Computed values

Formula & Symmetry & System & Theory & Remark & Mean electronic dielectric constant ε$_{∞}$ & Polarization-averaged long-wavelength refractive index \\
\hline
lithium gallium nitride & Ia$\bar{3}$ & -3% biaxial strain in the (110) plane, other dimensions held & r2SCAN+D3(BJ) & - & 4.629 & 2.152 \\
Al1 In1 S3 & P6$_{3}$/mmc & -1% biaxial strain in the (10-10) plane & DFT (PBEsol) & doubtful & 7.637 & 2.764 \\
GaAl4Sb2As3 & I-4m2 & - & DFT (PBEsol) & doubtful & 11.94 & 3.456 \\
Al4NPAs2 & P-4m2 & - & DFT (PBEsol) & doubtful & 9.851 & 3.139 \\